Relaxed structures from a DFT study of these cases:
- the Cu-O pair (Cu on Co's site and interstitial O) in Co (Fm-3m); 108-site supercell
- Cu on Co's site in Co (Fm-3m); 108-site supercell
- interstitial O in Co (Fm-3m); 108-site supercell

They can include metastable forms, forms that only their symmetry keeps from distorting, and reference structures, such as a clean host or a free molecule. Many lattices were held, and may come from another functional. Learned potentials proposed many of the starting structures, and made any amorphous part.

A supercell with Cu in place of Co and interstitial O (107 Co, 1 Cu and 1 O atoms, net moment 190.7 μB), relaxed in r2SCAN:
109
Lattice="0 -10.5386 0 -10.5386 0 0 0 0 -10.5386" pbc="T T T"
Cu 0 -8.782 -8.954
Co -7.014 -8.782 -8.803
Co -3.524 -8.782 -8.803
Co -8.748 -6.992 -8.806
Co -5.269 -7.019 -8.791
Co -1.79 -6.992 -8.806
Co -7.02 -5.264 -8.789
Co -3.519 -5.264 -8.789
Co 0 -5.258 -8.803
Co -8.775 -3.513 -8.791
Co -5.269 -3.513 -8.79
Co -1.763 -3.513 -8.791
Co -7.02 -1.762 -8.789
Co -3.519 -1.762 -8.789
Co 0 -1.768 -8.803
Co -8.748 -0.034 -8.806
Co -5.269 -0.007 -8.791
Co -1.79 -0.034 -8.806
Co -8.616 -8.782 -7.028
Co -5.269 -8.782 -7.027
Co -1.922 -8.782 -7.028
O 0 -8.782 -6.957
Co -7.008 -7.003 -7.025
Co -3.531 -7.003 -7.025
Co 0 -6.86 -7.028
Co -8.76 -5.251 -7.025
Co -5.269 -5.257 -7.026
Co -1.779 -5.251 -7.025
Co -7.013 -3.513 -7.026
Co -3.525 -3.513 -7.026
Co 0 -3.513 -7.027
Co -8.76 -1.775 -7.025
Co -5.269 -1.769 -7.026
Co -1.779 -1.775 -7.025
Co 0 -0.166 -7.028
Co -7.008 -0.022 -7.025
Co -3.531 -0.022 -7.025
Co -7.009 -8.782 -5.253
Co -3.53 -8.782 -5.253
Co -5.269 -7.017 -5.262
Co -7.018 -5.262 -5.264
Co -3.52 -5.262 -5.264
Co 0 -5.253 -5.253
Co -8.774 -3.513 -5.262
Co -5.269 -3.513 -5.26
Co -1.765 -3.513 -5.262
Co -7.018 -1.764 -5.264
Co -3.52 -1.764 -5.264
Co 0 -1.773 -5.253
Co -5.269 -0.008 -5.262
Co -8.758 -7.002 -5.247
Co -1.78 -7.002 -5.247
Co -8.758 -0.024 -5.247
Co -1.78 -0.024 -5.247
Co 0 -8.782 -5.074
Co -8.757 -8.782 -3.49
Co -5.269 -8.782 -3.505
Co -1.781 -8.782 -3.49
Co -7.017 -7.019 -3.507
Co -3.521 -7.019 -3.507
Co 0 -7.001 -3.49
Co -8.776 -5.261 -3.507
Co -5.269 -5.264 -3.508
Co -1.763 -5.261 -3.507
Co -7.02 -3.513 -3.508
Co -3.518 -3.513 -3.508
Co 0 -3.513 -3.505
Co -8.776 -1.765 -3.507
Co -5.269 -1.762 -3.508
Co -1.763 -1.765 -3.507
Co -7.017 -0.007 -3.507
Co -3.521 -0.007 -3.507
Co 0 -0.025 -3.49
Co -7.014 -8.782 -1.755
Co -3.525 -8.782 -1.755
Co 0 -8.782 -1.758
Co -8.77 -7.013 -1.763
Co -5.269 -7.019 -1.759
Co -1.769 -7.013 -1.763
Co -7.02 -5.264 -1.758
Co -3.519 -5.264 -1.758
Co 0 -5.257 -1.755
Co -8.775 -3.513 -1.759
Co -5.269 -3.513 -1.757
Co -1.763 -3.513 -1.759
Co -7.02 -1.762 -1.758
Co -3.519 -1.762 -1.758
Co 0 -1.768 -1.755
Co -8.77 -0.012 -1.763
Co -5.269 -0.007 -1.759
Co -1.769 -0.012 -1.763
Co -8.745 -8.782 -0.039
Co -5.269 -8.782 -0.009
Co -1.794 -8.782 -0.039
Co -7.015 -7.017 -0.011
Co -3.524 -7.017 -0.011
Co 0 -6.988 -0.039
Co -8.773 -5.258 -0.011
Co -5.269 -5.263 -0.005
Co -1.766 -5.258 -0.011
Co -7.02 -3.513 -0.005
Co -3.519 -3.513 -0.005
Co 0 -3.513 -0.009
Co -8.773 -1.767 -0.011
Co -5.269 -1.762 -0.005
Co -1.766 -1.767 -0.011
Co -7.015 -0.009 -0.011
Co -3.524 -0.009 -0.011
Co 0 -0.037 -0.039

A supercell with Cu in place of Co and interstitial O (107 Co, 1 Cu and 1 O atoms, net moment 190.8 μB), relaxed in r2SCAN:
109
Lattice="0 -10.5386 0 -10.5386 0 0 0 0 -10.5386" pbc="T T T"
Co -8.763 -7.007 -8.959
Co -7.009 -8.805 -8.805
Co -3.506 -8.791 -8.791
Cu -0.014 -8.796 -8.796
Co -5.253 -7.029 -8.802
Co -1.786 -7.011 -8.802
Co -3.513 -5.264 -8.791
Co -0.022 -5.253 -8.805
Co -7.004 -5.247 -8.805
Co -8.785 -3.496 -8.802
Co -5.262 -3.506 -8.79
Co -1.762 -3.507 -8.789
Co -7.02 -1.756 -8.791
Co -3.51 -1.754 -8.791
Co -0.009 -1.749 -8.791
Co -8.768 -0.029 -8.802
Co -5.263 -0.005 -8.789
Co -1.774 -0.018 -8.787
Co -8.763 -8.959 -7.007
Co -5.253 -8.802 -7.029
Co -1.786 -8.802 -7.011
O -8.792 -7.035 -7.035
Co -6.86 -7.025 -7.025
Co -3.515 -7.024 -7.024
Co -0.177 -7.007 -7.007
Co -5.252 -5.249 -7.026
Co -1.779 -5.243 -7.023
Co -8.781 -5.103 -7.025
Co -7.005 -3.495 -7.026
Co -3.515 -3.501 -7.027
Co -0.02 -3.496 -7.029
Co -8.78 -1.758 -7.024
Co -5.257 -1.759 -7.027
Co -1.771 -1.76 -7.024
Co -7 -0.023 -7.023
Co -3.516 -0.015 -7.024
Co -0.02 -0.029 -7.011
Co -3.513 -8.791 -5.264
Co -0.022 -8.805 -5.253
Co -3.514 -5.26 -5.26
Co -5.263 -3.506 -5.263
Co -1.764 -3.505 -5.263
Co -7.017 -1.758 -5.26
Co -3.514 -1.757 -5.261
Co -0.009 -1.756 -5.264
Co -5.262 -0.008 -5.263
Co -1.766 -0.01 -5.261
Co -7.004 -8.805 -5.247
Co -5.252 -7.026 -5.249
Co -1.779 -7.023 -5.243
Co -7.003 -5.246 -5.246
Co -0.023 -5.247 -5.247
Co -8.783 -3.495 -5.249
Co -8.779 -0.023 -5.243
Co -8.781 -7.025 -5.103
Co -8.785 -8.802 -3.496
Co -5.262 -8.79 -3.506
Co -1.762 -8.789 -3.507
Co -7.005 -7.026 -3.495
Co -3.515 -7.027 -3.501
Co -0.02 -7.029 -3.496
Co -5.263 -5.263 -3.506
Co -1.764 -5.263 -3.505
Co -8.783 -5.249 -3.495
Co -7.019 -3.506 -3.506
Co -3.513 -3.508 -3.508
Co -0.007 -3.506 -3.506
Co -8.784 -1.759 -3.501
Co -5.264 -1.757 -3.508
Co -1.761 -1.757 -3.508
Co -7.019 -0.008 -3.505
Co -3.514 -0.005 -3.508
Co -0.007 -0.005 -3.507
Co -7.02 -8.791 -1.756
Co -3.51 -8.791 -1.754
Co -8.78 -7.024 -1.758
Co -5.257 -7.027 -1.759
Co -1.771 -7.024 -1.76
Co -7.017 -5.26 -1.758
Co -3.514 -5.261 -1.757
Co -0.009 -5.264 -1.756
Co -8.784 -3.501 -1.759
Co -5.264 -3.508 -1.757
Co -1.761 -3.508 -1.757
Co -7.018 -1.757 -1.757
Co -3.514 -1.757 -1.757
Co -0.009 -1.754 -1.754
Co -8.781 -0.015 -1.76
Co -5.265 -0.005 -1.757
Co -1.764 -0.007 -1.759
Co -0.009 -8.791 -1.749
Co -8.768 -8.802 -0.029
Co -5.263 -8.789 -0.005
Co -1.774 -8.787 -0.018
Co -7 -7.023 -0.023
Co -3.516 -7.024 -0.015
Co -0.02 -7.011 -0.029
Co -5.262 -5.263 -0.008
Co -1.766 -5.261 -0.01
Co -8.779 -5.243 -0.023
Co -7.019 -3.505 -0.008
Co -3.514 -3.508 -0.005
Co -0.007 -3.507 -0.005
Co -8.781 -1.76 -0.015
Co -5.265 -1.757 -0.005
Co -1.764 -1.759 -0.007
Co -7.018 -0.01 -0.01
Co -3.515 -0.007 -0.007
Co -0.005 -0.018 -0.018

A supercell with Cu in place of Co and interstitial O (107 Co, 1 Cu and 1 O atoms, net moment 190.8 μB), relaxed in r2SCAN:
109
Lattice="0 -10.5386 0 -10.5386 0 0 0 0 -10.5386" pbc="T T T"
Co -3.505 -8.782 -8.955
Cu -10.516 -8.782 -8.807
Co -7.053 -8.782 -8.799
Co -8.77 -7.002 -8.791
Co -5.292 -7.007 -8.804
Co -1.744 -6.99 -8.807
Co -10.532 -5.269 -8.789
Co -7.035 -5.265 -8.788
Co -3.511 -5.253 -8.804
Co -8.785 -3.513 -8.79
Co -5.278 -3.513 -8.79
Co -1.746 -3.513 -8.792
Co -10.532 -1.757 -8.789
Co -7.035 -1.761 -8.788
Co -3.511 -1.773 -8.804
Co -8.77 -0.024 -8.791
Co -5.292 -0.019 -8.804
Co -1.744 -0.036 -8.807
Co -8.776 -8.782 -7.013
Co -5.436 -8.782 -7.025
O -3.507 -8.782 -7.032
Co -1.586 -8.782 -7
Co -10.521 -6.991 -7.013
Co -7.042 -7.003 -7.022
Co -3.513 -6.856 -7.025
Co -8.78 -5.255 -7.023
Co -5.29 -5.252 -7.027
Co -1.737 -5.248 -7.025
Co -10.526 -3.513 -7.029
Co -7.038 -3.513 -7.027
Co -3.513 -3.513 -7.026
Co -8.78 -1.771 -7.023
Co -5.29 -1.774 -7.027
Co -1.737 -1.778 -7.025
Co -3.513 -0.17 -7.025
Co -10.521 -0.035 -7.013
Co -7.042 -0.023 -7.022
Co -7.046 -8.782 -5.251
Co -8.781 -7.014 -5.258
Co -10.532 -5.263 -5.265
Co -7.032 -5.262 -5.263
Co -8.782 -3.513 -5.261
Co -5.277 -3.513 -5.262
Co -1.748 -3.513 -5.261
Co -10.532 -1.763 -5.265
Co -7.032 -1.764 -5.263
Co -8.781 -0.011 -5.258
Co -10.516 -8.782 -5.249
Co -5.29 -7.005 -5.247
Co -1.735 -6.999 -5.243
Co -3.513 -5.251 -5.248
Co -3.513 -1.775 -5.248
Co -5.29 -0.021 -5.247
Co -1.735 -0.027 -5.243
Co -3.506 -8.782 -5.106
Co -8.783 -8.782 -3.5
Co -5.289 -8.782 -3.497
Co -1.732 -8.782 -3.495
Co -10.531 -7.02 -3.504
Co -7.032 -7.02 -3.507
Co -3.513 -7.006 -3.495
Co -8.782 -5.264 -3.508
Co -5.276 -5.263 -3.507
Co -1.75 -5.261 -3.505
Co -10.533 -3.513 -3.508
Co -7.03 -3.513 -3.508
Co -3.514 -3.513 -3.501
Co -8.782 -1.762 -3.508
Co -5.276 -1.763 -3.507
Co -1.75 -1.765 -3.505
Co -10.531 -0.006 -3.504
Co -7.032 -0.006 -3.507
Co -3.513 -0.02 -3.495
Co -10.525 -8.782 -1.751
Co -7.039 -8.782 -1.756
Co -3.512 -8.782 -1.756
Co -8.779 -7.015 -1.759
Co -5.278 -7.018 -1.758
Co -1.751 -7.014 -1.76
Co -10.533 -5.265 -1.755
Co -7.03 -5.264 -1.757
Co -3.515 -5.256 -1.757
Co -8.782 -3.513 -1.757
Co -5.278 -3.513 -1.757
Co -1.748 -3.513 -1.757
Co -10.533 -1.761 -1.755
Co -7.03 -1.762 -1.757
Co -3.515 -1.769 -1.757
Co -8.779 -0.01 -1.759
Co -5.278 -0.007 -1.758
Co -1.751 -0.011 -1.76
Co -8.773 -8.782 -0.024
Co -5.291 -8.782 -0.015
Co -1.75 -8.782 -0.034
Co -10.533 -7.005 -0.023
Co -7.031 -7.019 -0.009
Co -3.516 -7.003 -0.02
Co -8.78 -5.261 -0.008
Co -5.276 -5.263 -0.006
Co -1.753 -5.259 -0.01
Co -10.534 -3.513 -0.003
Co -7.03 -3.513 -0.004
Co -3.515 -3.513 -0.012
Co -8.78 -1.765 -0.008
Co -5.276 -1.763 -0.006
Co -1.753 -1.767 -0.01
Co -10.533 -0.021 -0.023
Co -7.031 -0.007 -0.009
Co -3.516 -0.022 -0.02

A supercell with Cu in place of Co and interstitial O (107 Co, 1 Cu and 1 O atoms, net moment 190.4 μB), relaxed in r2SCAN:
109
Lattice="0 -10.5386 0 -10.5386 0 0 0 0 -10.5386" pbc="T T T"
Co -8.597 -7.194 -8.953
Co -0.163 -5.115 -8.945
Co -6.981 -8.831 -8.785
Co -3.513 -8.789 -8.788
Cu -0.005 -8.796 -8.787
Co -5.272 -7.031 -8.787
Co -1.802 -7.021 -8.802
Co -7.002 -5.255 -8.8
Co -3.515 -5.265 -8.787
Co -8.768 -3.485 -8.798
Co -5.266 -3.506 -8.79
Co -1.794 -3.47 -8.788
Co -7.021 -1.749 -8.789
Co -3.52 -1.744 -8.789
Co -0.002 -1.747 -8.784
Co -8.763 -0.009 -8.784
Co -5.256 -0.011 -8.788
Co -1.776 -0.015 -8.785
O -9.655 -6.164 -7.898
Co -8.744 -8.81 -6.988
Co -5.263 -8.791 -7.021
Co -1.818 -8.821 -7.009
Co -6.997 -7.041 -7.005
Co -3.516 -7.025 -7.021
Co -5.272 -5.266 -7.024
Co -1.783 -5.251 -7.01
Co -6.982 -3.47 -7.022
Co -3.518 -3.507 -7.023
Co -0.016 -3.485 -7.011
Co -8.776 -1.761 -7.02
Co -1.766 -1.752 -7.019
Co -5.257 -1.749 -7.023
Co -7.013 -0.011 -7.016
Co -3.528 -0.014 -7.019
Co -0.002 -0.009 -7.006
Co -8.615 -5.1 -6.858
Co -0.171 -7.194 -6.84
Co -7.017 -8.791 -5.26
Co -3.523 -8.793 -5.26
Co -5.264 -7.031 -5.262
Co -3.52 -5.263 -5.263
Co -5.26 -3.503 -5.26
Co -1.764 -3.506 -5.265
Co -7.014 -1.751 -5.258
Co -3.516 -1.756 -5.264
Co -0.007 -1.749 -5.265
Co -8.772 -0.011 -5.256
Co -5.266 -0.006 -5.262
Co -1.771 -0.011 -5.256
Co -0.003 -8.831 -5.225
Co -8.761 -7.041 -5.241
Co -1.806 -7.028 -5.221
Co -6.983 -5.264 -5.227
Co -0.018 -5.255 -5.246
Co -8.778 -3.47 -5.225
Co -8.778 -8.791 -3.507
Co -5.266 -8.79 -3.509
Co -1.768 -8.793 -3.502
Co -7.018 -7.031 -3.508
Co -3.527 -7.03 -3.502
Co -0.004 -7.031 -3.515
Co -8.78 -5.266 -3.516
Co -5.259 -5.263 -3.503
Co -1.765 -5.263 -3.509
Co -7.016 -3.503 -3.503
Co -3.516 -3.507 -3.512
Co -0.008 -3.506 -3.509
Co -5.266 -1.756 -3.51
Co -1.763 -1.755 -3.511
Co -8.78 -1.749 -3.501
Co -7.019 -0.006 -3.51
Co -3.517 -0.003 -3.509
Co -0.006 -0.011 -3.5
Co -7.016 -8.793 -1.766
Co -3.512 -8.788 -1.756
Co -0.005 -8.789 -1.756
Co -8.777 -7.025 -1.76
Co -5.258 -7.03 -1.771
Co -1.767 -7.027 -1.766
Co -7.02 -5.263 -1.764
Co -3.525 -5.262 -1.769
Co -0.005 -5.265 -1.759
Co -8.779 -3.507 -1.762
Co -5.268 -3.507 -1.76
Co -1.768 -3.501 -1.767
Co -7.02 -1.756 -1.759
Co -3.517 -1.754 -1.76
Co -0.006 -1.744 -1.764
Co -8.775 -0.014 -1.771
Co -5.266 -0.003 -1.76
Co -1.765 -0.003 -1.76
Co -8.766 -8.821 -0.062
Co -5.258 -8.793 -0.011
Co -1.772 -8.784 -0.016
Co -6.977 -7.028 -0.05
Co -3.523 -7.027 -0.01
Co -0.02 -7.021 -0.045
Co -8.767 -5.251 -0.026
Co -5.265 -5.263 -0.009
Co -1.8 -5.259 -0.043
Co -7.021 -3.506 -0.007
Co -3.523 -3.501 -0.012
Co -0.006 -3.47 -0.037
Co -8.775 -1.752 -0.009
Co -5.268 -1.755 -0.007
Co -1.769 -1.748 -0.012
Co -7.012 -0.011 -0.015
Co -3.517 -0.003 -0.009
Co -0.003 -0.015 -0.019
